DFT results

compound  system  theory  remark  result
the gas-phase dissociative ionization e⁻ + c-C4H6F2 → C4H5F2 (SMILES FC1(F)[CH]CC1) + H⁺ + 2 e⁻  parent molecule: 1,1-difluorocyclobutane  B2GP-PLYP-D3(BJ)//ωB97X-D3(BJ)  this method's mean absolute error is over its lab check's limit  thermochemical threshold Eth(0 K) 17.80 eV
Ru65Al35 in the amorphous state  melt-quenched  LDA on PBEsol geometries  a learned potential made the glass  DOS(EF) 0.84 states/(eV atom)
amorphous InGaZnO4  Zn atom (neighbours O at 1.91, 1.97, 2.02 and 2.15 Å; nearest metal Ga at 2.80 Å; 4.22 Å from the defect) at an O vacancy holding one H (charge 0; as H on metal; the missing O was bonded to 2 Ga and 1 Zn; nearest metals Ga at 1.9 Å, Zn at 2.5 Å, Ga at 2.9 Å, Ga at 3.0 Å and In at 3.6 Å)  r²SCAN  not checked against measurements; a learned potential made the glass; the isotropic part lacks core polarization; this form is never the stable one in HSE06  a_iso(⁶⁷Zn) 17.4 MHz; smallest-magnitude principal value of the ⁶⁷Zn hyperfine tensor 9.5 MHz; ⁶⁷Zn hyperfine principal value (intermediate in magnitude) 16.8 MHz; largest-magnitude principal value of the ⁶⁷Zn hyperfine tensor 25.8 MHz
the gas-phase reaction HfH4 + H2S → HfH3(SH) + H2  -  transition-state theory on CCSD(T)//PBE0-D3(BJ)  not checked against measurements; the reactants first form a complex; the barrier from the reactants' complex may be much higher  log10 k_eff (s⁻¹) per molecule at 100 Pa co-reactant pressure and 200 °C 6.7; log10 k_eff (s⁻¹) per molecule at 100 Pa co-reactant pressure and 300 °C 6.3; log10 k_eff (s⁻¹) per molecule at 100 Pa co-reactant pressure and 400 °C 6.0